We ran r²SCAN on Ir₃MgSr₂Sb₄ [P4̄m2, tetragonal] and found that its Mg NQCC (absolute value) is 0.969 MHz and its frequency of the uppermost Mg NQR line is 0.291 MHz.
We ran r²SCAN on NiAl2Si [Pnma] and found that its Al NQCC (absolute value) is 8.35 MHz, its frequency of the uppermost Al NQR line is 2.32 MHz, its electric field gradient Vzz at Si is 1.76 ×10²¹ V/m² and its EFG asymmetry parameter η at the Si site is 0.94.
We ran r²SCAN+U on RuPtCoO₆ [P3̄1c, trigonal] and found that its Ru NQCC (absolute value) is 43.6 MHz, its frequency of the uppermost Ru NQR line is 13.1 MHz, its electric field gradient Vzz at O is -7.78 ×10²¹ V/m², its EFG asymmetry parameter η at the O site is 0.90, its O NQCC (absolute value) is 4.81 MHz and its frequency of the uppermost O NQR line is 1.29 MHz.
We ran r²SCAN on SrSbO₂Te [Cmcm, orthorhombic] and found that its Sb NQCC (absolute value) is 367 MHz, its frequency of the uppermost Sb NQR line is 109 MHz, its electric field gradient Vzz at O is 6.54 ×10²¹ V/m², its EFG asymmetry parameter η at the O site is 0.59, its O NQCC (absolute value) is 4.05 MHz and its frequency of the uppermost O NQR line is 1.15 MHz.
We ran r²SCAN+rVV10 on InScCl₄ [Pbcn, orthorhombic] and found that its In NQCC (absolute value) is 67.1 MHz and its frequency of the uppermost In NQR line is 10.7 MHz.
We ran r²SCAN on Sc2MgCoC [P4/mmm] and found that its Mg NQCC (absolute value) is 5.70 MHz, its frequency of the uppermost Mg NQR line is 1.71 MHz, its electric field gradient Vzz at Co is -4.26 ×10²¹ V/m², its EFG asymmetry parameter η at the Co site is 0.00, its Co NQCC (absolute value) is 43.3 MHz and its frequency of the uppermost Co NQR line is 9.28 MHz.
We ran r²SCAN+rVV10 on C₁₃H₁₀FNO [P2₁, monoclinic] and found that its N NQCC (absolute value) is 3.52 MHz, its frequency of the uppermost N NQR line is 2.86 MHz, its electric field gradient Vzz at F is 27.1 ×10²¹ V/m² and its EFG asymmetry parameter η at the F site is 0.17.
We ran r²SCAN on Pt8Ga2Ge [C2/m] and found that its Ge NQCC (absolute value) is 11.2 MHz and its frequency of the uppermost Ge NQR line is 1.86 MHz.